Antisite nitrogen on the gallium sublattice in gallium nitride (charge -2, spin 1, about C1 symmetry, nucleus: Ga with 4 N at 1.91 to 1.93 Å, 2.69 Å from the atom with the most spin) was studied in r²SCAN on HSE06 geometries (remark: the state is in doubt; the ground state is unsure; the isotropic part lacks core polarization; in a test radical the isotropic part was over 25% off the all-electron value), where its A_iso(⁶⁹Ga) equals 163 MHz and its ⁶⁹Ga anisotropic hyperfine parameter b (A∥ = a + 2b) equals 11.7 MHz.